Calculated properties

Eu2V2O7 (C2/m, #12)
functional: DFT-r2SCAN
states at the Fermi level: 0.32 per eV per atom